First-principles data

bond-breaking step that turns adsorbed AlH(CH3)F into adsorbed Al(CH3)F plus hydrogen adatom on Al/Rh-terminated RhAl(110) by harmonic transition-state theory on optB88-vdW//rev-vdW-DF2 (remark: the same calculation in rev-vdW-DF2 missed its lab check on barriers) -> log10 k_fwd (s⁻¹) at 200 °C 12.9, log10 k_fwd (s⁻¹) at 300 °C 13.1, log10 k_fwd (s⁻¹) at 400 °C 13.1, log10 of the reverse rate constant in s⁻¹ at 300 °C, per site at unit coverages 13.1, log10 γ at 300 °C, γ = reaction probability per gas-surface collision 0.0
Mo(CO)2 adsorbed on Mo(111) by rev-vdW-DF2 -> shortest adsorbate-surface Mo-Mo bond length 2.44 Å, d_min(C–Mo), adsorbate C to surface Mo 2.08 Å, d_min(O–Mo), adsorbate O to surface Mo 2.09 Å, maximum Mo-C bond length within the adsorbate 2.16 Å, maximum C-O bond length within the adsorbate 1.37 Å, Mo–O bond length in the adsorbate 2.12 Å
fluorinated monoclinic HfO2(-111), with 18.3 F per nm², ligand transfer F* + BBr3 → Br* + BFBr2, which hands Br to a top Hf atom (originally bonded to 5 F and 3 O), 1.31 nm² cell by rev-vdW-DF2//r²SCAN+rVV10 (remark: not checked against measurements; a surface atom is also pulled from its site; the starting site has a lower form; the surface is metastable, as it has a lower form) -> reaction energy before product desorption, relative to the separated reactants -0.27 eV
excess Ir atom in non-crystalline Al2O3, charge 0, mean over cells by DD-PBE0 on r²SCAN geometries (remark: not checked against measurements; a learned potential made the glass; a lower path may be missing) -> activation barrier for moving 10 Å from the ground-state site 2.86 eV
reaction SiH3-OH + HF + H3O⁺ (Si–O cleavage, aq), 3 further explicit waters, etchant at 1 mol/L, its parts already together, associative path by PBE0-D3(BJ)/SMD//B3LYP-D4 (remark: this method missed its lab check) -> ΔGRC relative to isolated reactants (T = 25 °C) 21.3 kJ mol⁻¹, G(TS1) − ΣG(isolated reactants) at 25 °C (Si–F bond formation and 3 H transfers) 45.6 kJ mol⁻¹, relative Gibbs energy of the intermediate adduct (25 °C, separated reactants taken as zero) 10.7 kJ mol⁻¹, ΔG(TS2, Si–O cleavage + H transfer) vs. separated reactants at 25 °C 11.3 kJ mol⁻¹, Gibbs energy ΔG of the post-reactive complex relative to the reactants at infinite separation (25 °C) 6.1 kJ mol⁻¹
gaseous FeH2⁻, quartet, anion of: iron dihydride by ωB97X-D3(BJ) -> harmonic wave number ν̃ of vibration 1 of 4 in order of increasing energy 495 cm-1, harmonic wave number ν̃ of vibration 2 of 4 in order of increasing energy 495 cm-1, harmonic wave number ν̃ of vibration 3 of 4 in order of increasing energy 1366 cm-1, harmonic wave number ν̃ of vibration 4 of 4 in order of increasing energy 1507 cm-1
Zn substituted at the Ta position in non-crystalline Ta50Si20N30, mean over sites by RPBE on r²SCAN geometries (remark: not checked against measurements; a learned potential made the glass; some hops differ from the host atom's; sites were chosen for an easy hop of the host's atom) -> binding energy with an adjacent tantalum vacancy, positive when binding is favorable 0.23 eV
amorphous SiCN:H dielectric whose H atomic fraction is 21% (represented by Si46N32C26H28), reaction Si-C + H2O → Si-OH + H-C of one molecule with one Si-C bond, at one 1.91 Å bond picked for a low product, with the attacked Si bonded to 2 N and 2 C, and the leaving C to 1 H and 3 Si at angles of 84°, 114° and 122° to the bond by r²SCAN+rVV10 (remark: this method missed its lab check on reaction energies; the glass is a bond-switching model; this glass's gap and easiest reactions may be those of defects) -> energy change on reaction, starting from the free gas and the gas-free glass (negative when favoured) -1.85 eV
gaseous TiBr, name: titanium monobromide by r²SCAN-D4//ωB97X-D3(BJ) (remark: not checked against measurements; an electronic state is unsure) -> adiabatic ionization energy 7.04 eV
a 6-atom Ag cluster on bare InP(110), lowest flat-lying form by r²SCAN+rVV10 -> minimum Ag–Ag distance within the cluster 2.63 Å, nearest-neighbour distance to surface P 2.39 Å, net Bader charge of the cluster 0.15 e, net spin magnetization of the cluster by Hirshfeld partitioning 0.0 μB, binding energy of the cluster to the surface, relative to the free cluster in the same frozen geometry (positive if bound) 7.69 eV
amorphous SiO2 after drying, with 1.4 free OH/nm² and exposed, strained Si centers, N atom (bonded to 2 C and Si, and to Si of the surface) of intact adsorbed SiH3(NiPr2), coverage 0.69 per nm² by r²SCAN on r²SCAN+rVV10 geometries (remark: one small patch, and a learned potential made the glass; the surface is metastable, as it has a lower form; at best metastable, as a reacted form is lower) -> initial-state Bader charge of N (no core hole) -1.54 e, Bader charge on N in the core-hole state, including the charge of the hole -1.34 e, Bader electrons gained by the adsorbate upon core-hole creation (overestimates the charge transfer) 0.15
pristine W(110), reaction Ru(EtCp)2 → C14H17Ru* + H* (by C-H scission; Ru(EtCp)2 = bis(ethylcyclopentadienyl)ruthenium) at a full inhibitor layer of bis(dimethylamino)dimethylsilane (bound by SiMe2(NMe2)2 → SiC4H12N* + C2H6N*; 1.3 per nm²), 1.48 nm² cell, gas at 10 Pa by transition-state theory on rev-vdW-DF2//r²SCAN+rVV10 (remark: not checked against measurements; an unconfirmed saddle; assumes that the H is carried off; the inhibitors move aside, over an unknown barrier; with estimated vibrations) -> log10 of the site-normalized net reaction rate in s⁻¹ at 150 °C, with competing channels neglected -9.0, log10 of the site-normalized net reaction rate in s⁻¹ at 250 °C, with competing channels neglected -7.6, log10 of the site-normalized net reaction rate in s⁻¹ at 350 °C, with competing channels neglected -6.7
the reaction SiCl* → Cl* + Si* on Cu(111) by harmonic transition-state theory on rev-vdW-DF2 (remark: this method missed its lab check on barriers) -> log10 k_fwd (s⁻¹) at 200 °C 6.5, log10 k_fwd (s⁻¹) at 300 °C 7.6, log10 k_fwd (s⁻¹) at 400 °C 8.3, log10 of the reverse rate constant in s⁻¹ at 300 °C, per site at unit coverages 10.0
gas-phase reaction [InH2I]2 → 2 InH2I by CCSD(T)//PBE0-D3(BJ) (remark: not checked against measurements) -> ΔH_diss(298 K) 110.2 kJ mol⁻¹
hydroxylated α-Al2O3(0001), with 15.3 bridging OH per nm², surface O atom (bonded to 2 Al, and to Mo of the adsorbate; 0.1 Å below the adsorbate-free surface's top heavy atom; one of 2 alike) beside the adsorbed product of the step O-H* + O-MoF5* → (O)2MoF4* + HF (earlier: MoF6 binds at O-H and loses F as HF), coverage 0.73 per nm² by PBEsol ΔSCF on r²SCAN+rVV10 geometries (remark: its lab check passed, but had no case like this; the product may have lower forms) -> EB(O 1s) (adsorbate-free surface E_vac = 0, calibrated to one experimental line) 534.76 eV, XPS chemical shift of O 1s from the substrate component 0.42 eV
amorphous Si3N4 with 4.3 NH2 and 4.3 NH per nm², reaction N-H* + MoO2Cl2 → N-MoO2Cl* + HCl at a full inhibitor layer of benzotriazole (bound by benzotriazole + NH2* → C6H4N3* + NH3; 3.4 per nm²), less one molecule per cell,, 1.16 nm² cell by r²SCAN+rVV10 (remark: not checked against measurements; its edge-sharing tetrahedra may be unusually reactive; one patch of a glass that a learned potential made; the slab has a lower form) -> apparent barrier (transition state vs. separated reactants) 0.40 eV, barrier height measured from the adsorbed state 1.61 eV, ΔEr for forming the adsorbed products from the non-interacting reactants 0.20 eV, overall reaction energy, separated reactants to separated products 0.03 eV
Cu2O(100) with 5.6×10¹⁴ cm⁻² bridging OH (copper native oxide model), reaction O-H* + MoCl5 → O-MoCl4* + HCl, 1.43 nm² cell, gas at 10 Pa by transition-state theory on optB88-vdW//r²SCAN+rVV10 (remark: not checked against measurements) -> Arrhenius activation energy for desorption of the gaseous product at 250 °C 0.35 eV, log10(k_des/s⁻¹) of the gaseous product at 250 °C 12.3
bimolecular step Ta(CH3CH(CH2)CH3)(CH3)3Cl_ads + H_ads → Ta(CH3)3Cl_ads + CH3CH(CH3)CH3_ads on the Al-terminated Al3Ta(110) slab by rev-vdW-DF2 -> d(Ta–C) at the transition state for the bond being cleaved 2.60 Å, C-H bond length in the transition state (forming bond) 1.51 Å, magnitude of the TS imaginary frequency with the slab atoms held fixed 959 cm-1, net charge on the adsorbate at the saddle point (Bader partitioning) -1.88 e, ZPE(TS) − ZPE(reactant state) 0.02 eV
the reaction AlH(acac)* → AlH* + acac* on Al/Co-terminated CoAl(110), acac: acetylacetonate by harmonic transition-state theory on rev-vdW-DF2 (remark: this method missed its lab check on barriers; a much lower path may exist; an earlier saddle may be higher) -> log10 k_fwd (s⁻¹) at 200 °C -8.7, log10 k_fwd (s⁻¹) at 300 °C -5.1, log10 k_fwd (s⁻¹) at 400 °C -2.6, log10 of the reverse rate constant in s⁻¹ at 300 °C, per site at unit coverages 5.2
otherwise H-covered Si(110), reaction Si4H10(g) → Si2H5* + Si2H5* (dissociative adsorption) at two bonded surface atoms (bare Si and bare Si), 1.25 nm² cell by HSE06-D3(BJ)//r²SCAN+rVV10 (remark: r2SCAN+rVV10 missed its lab check on barriers; a lower path may exist; crowded by its periodic images) -> ΔE‡ (from the adsorbed state) 0.58 eV, apparent activation energy (TS relative to the separated reactants) -0.43 eV, reverse barrier height Eb,rev 2.48 eV, overall reaction barrier, maximum energy rise from any state to a subsequent state 0.58 eV
gaseous SbO(OH)2⁺, rearranged, cation of: dihydroxooxoantimony by ωB97M-V//ωB97X-D3(BJ) -> spin multiplicity of the ground state 1
CF3C(O)CC(CF3)O adsorbed on Rh(211) by optB88-vdW//rev-vdW-DF2 (remark: the same calculation in rev-vdW-DF2 missed its lab check) -> E_f (vs. H2O(g), CH4(g), HF(g), H2(g)) 8.64 eV
gas-phase abstraction Ru(EtCp)(dmpd) + OH → Ru(CH3C(CH2)CHC(CH2)CH2)(EtCp) + H2O, dmpd: 2,4-dimethylpentadienyl by transition-state theory with Eckart tunneling on PW6B95-D3(BJ)//ωB97X-D3(BJ) (remark: not checked against measurements; part of the path wasn't followed, so the barrier may be higher; overstated, as the saddle lies below the reactants) -> log10 of the high-pressure-limit rate constant (cm³ molecule⁻¹ s⁻¹) at 100 °C -12.9, log10 of the high-pressure-limit rate constant (cm³ molecule⁻¹ s⁻¹) at 200 °C -13.0, log10 of the high-pressure-limit rate constant (cm³ molecule⁻¹ s⁻¹) at 300 °C -13.0, log10 of the high-pressure-limit rate constant (cm³ molecule⁻¹ s⁻¹) at 400 °C -13.0
[LaF(H2O)8]²⁺ = [LaF(OH)(H2O)6]⁺ + H2O + H⁺ (aqueous) by ωB97M-V/C-PCM//B3LYP-D4 with no outer waters and a literature proton hydration energy (remark: the same calculation in ωB97M-V/SMD missed its lab check) -> acid dissociation constant (pKa) at 25 °C 10.8
Ni2Si (Pnma, No. 62), Pt replacing Si by PBEsol (remark: not checked against measurements) -> relative formation energy of Pt (most stable site = 0) under extreme Ni-rich conditions, at which a native defect forms at no energy cost 0.17 eV, relative formation energy of Pt (most stable site = 0) under extreme Si-rich conditions, at which a native defect forms at no energy cost 3.44 eV, formation energy relative to the most stable Pt site, at the midpoint of the chemical potential range 1.81 eV
gas-phase dissociative electron attachment e⁻ + GeHMe2 → GeHMe⁻ + CH3 by r²SCAN-D4//ωB97X-D3(BJ) (remark: not checked against measurements) -> 0 K thermochemical threshold energy 1.18 eV
pristine Ru(0001), reaction TiBr4 → TiBr3* + Br*, 1.01 nm² cell by r²SCAN+rVV10 (remark: other bonds change too) -> q_Bader of the reacting Ti atom at the transition state 1.48 e, q_Bader of the reacting Br atom at the transition state -0.46 e
polar Pca2₁ phase of Hf0.5Zr0.5O2 with 6.25 cat.% Gd and compensating vacancies on 1.56% of O sites, (111) film at +2% biaxial strain, one quasi-random Hf15Zr15Gd2O63 cell, single domain, axis 1 the long one and 3 along the polarization as counted from fluorite by LDA (remark: not checked against measurements) -> effective thin-film piezoelectric coefficient d33,f (substrate-clamped, along the surface normal) 0.66 pm/V
amorphous In-Ga oxide (In:Ga = 1:5), Ga atom (with a share of the trapped electrons; neighbours O at 1.81, 1.88 and 1.89 Å; nearest metal In at 2.58 Å; 2.74 Å from the defect) at interstitial H (charge -1; as a hydroxyl; nearest metals Ga at 2.6 Å, Ga at 2.6 Å, Ga at 2.7 Å, Ga at 2.8 Å and Ga at 2.8 Å) by r²SCAN (remark: not checked against measurements; a learned potential made the glass; metals trap two of the electrons, and in HSE06 such forms are almost never as stable as charge +1; includes a lasting rearrangement of the glass; without the cell's charged background, about 0.2 eV higher per unit of positive charge; with the core hole its sign may differ) -> initial-state chemical shift of the Ga 1s binding energy from its mean in the defect-free film -0.02 eV, Ga 1s binding energy shift without final-state effects, relative to the same atom in the absence of the defect 0.08 eV
reaction NH* + O* → OH* + N* on Si-terminated CoSi2(111) precovered with 5.4 SiCl per nm², 1.12 nm² cell by optB88-vdW//rev-vdW-DF2 (remark: the same calculation in rev-vdW-DF2 missed its lab check on clean surfaces' barriers; only an estimate, as no saddle converged; the top lies below the separated reactants or products) -> transition-state destabilisation relative to the clean surface, both energies referenced to the gas (positive = less stable) -0.12 eV
gaseous Nb(NtBu)H3, name: (tert-butylimido)trihydridoniobium by B2GP-PLYP-D3(BJ)//ωB97X-D3(BJ) (remark: not checked against measurements) -> vertical ionization potential 10.09 eV, first adiabatic ionization energy (cation relaxes to a rearranged structure) 7.79 eV, electron affinity (vertical) 0.37 eV, EA (adiabatic) 0.84 eV, anion VDE 1.18 eV
surface-bound SiCl2F2 on silicon-terminated C54-TiSi2(111) by rev-vdW-DF2 (remark: this method missed its lab check on binding energies) -> G_ads (harmonic), 10 Pa, 200 °C 0.89 eV, G_ads (harmonic), 10 Pa, 300 °C 1.12 eV, G_ads (harmonic), 10 Pa, 400 °C 1.36 eV